DFT results

| Formula | Space group | Theory | Remark | Result |
|---|---|---|---|---|
| In7Pa3O18 | P-1 | r2SCAN meta-GGA | - | G-modulus 58 GPa; tensile modulus 154 GPa |
| CaBeO2 | I-42d | r2SCAN meta-GGA | - | formation energy from the elements -2.91 eV per atom |
| (31-1) ZrWN2 surface | C2/m | r2SCAN meta-GGA | - | work function Φ 3.62 eV |
| YCo2Cu3 | P6/mmm | r2SCAN meta-GGA | the magnetic order is undecided | maximum magnetic moment on an individual atom 1.67 μ_B; Js 0.37 T; absolute DOS spin polarization at EF 19 %; min(E_non-FM) − EFM 0.0 meV per magnetic atom |
| (110) ordered Hg0.5Cd0.5Se surface | I-42d | r²SCAN+rVV10 | - | surface energy γ 0.37 J/m² |
| (31-1) BiNi2MoO4NF2 surface | Cm | r²SCAN+rVV10 | - | surface energy γ 0.87 J/m² |
| Si9CO20 | I-4 | PBE0 | - | D_calc 2.31 g/cc; E_hull (compound itself excluded from the hull) 53 meV per atom |
| GaNb3N6 | Pna21 | r2SCAN meta-GGA | - | computed E_gap 1.54 eV |